| compound | symmetry | theory | electronic density of states near the Fermi level (within about 0.4 eV) [states/eV per atom] | mixing enthalpy with respect to Pm NbSnS$_3$Se and Pm NbSnTe$_3$Se [meV atom⁻¹] |
|---|---|---|---|---|
| Nb$_2$Sn$_2$Te$_3$S$_3$Se$_2$ | Cm | r²SCAN+rVV10 | 0.390 | 14.42 |